{"formula": "CuAuNb₂S₄", "sg": "P3̄m1", "xc": "DFT-r2SCAN", "gap slope with pressure [meV/GPa]": -22.0, "calculated gap slope with log volume [eV]": 2.22, "calculated least direct gap slope with log volume [eV]": -0.01, "hydrostatic bulk modulus [GPa]": 101}
{"formula": "Rh₆Ir₂Cu", "sg": "C2/m", "xc": "DFT-r2SCAN", "colour CIELAB (L*)": 91, "colour CIELAB (a*)": 0.00, "colour CIELAB (b*)": 2, "colour CIELAB (C*)": 2}
{"formula": "Ti₂MoCo", "sg": "Fm3̄m", "xc": "r2SCAN+SOC", "orbital moments (spins along a, Ti) [μB]": -0.002, "orbital moments (spins along a, Mo) [μB]": 0.003, "orbital moments (spins along a, Co) [μB]": 0.016}
{"formula": "C₇H₈O₂S₂", "sg": "P2₁/c", "xc": "r2SCAN+rVV10", "electron mass (along b) [m_e]": 1.7, "electron mass (along a) [m_e]": 6.4}
{"formula": "MnRhTe₄", "sg": "P2/m", "xc": "r2SCAN+rVV10", "elastic constant (C11) [GPa]": 49.3, "elastic constant (C12) [GPa]": 30.2, "elastic constant (C13) [GPa]": 29.8, "elastic constant (C22) [GPa]": 97.9, "elastic constant (C23) [GPa]": 37.9, "elastic constant (C33) [GPa]": 86.5}
{"formula": "Y₂PtAg", "sg": "Amm2", "xc": "DFT-r2SCAN", "bulk modulus [GPa]": 89}
{"formula": "La₂IrO₅", "sg": "I4/m", "xc": "DFT-r2SCAN", "bulk modulus [GPa]": 135}
{"formula": "MgTiZn₂", "sg": "P4/mmm", "xc": "DFT-r2SCAN", "elastic constant (C11) [GPa]": 143, "elastic constant (C12) [GPa]": 40.5, "elastic constant (C13) [GPa]": 69.3, "elastic constant (C33) [GPa]": 105, "elastic constant (C44) [GPa]": 88.8, "elastic constant (C66) [GPa]": 48.6}